Compound & Symmetry & System & Functional & Remark & Maximum zone-center phonon frequency (no LO-TO splitting) [cm^-1] \\
\hline
KBr2 & C2/m & +4.5% biaxial strain in the (100) plane, other dimensions held & HSE06 & without LO-TO splitting & 193 \\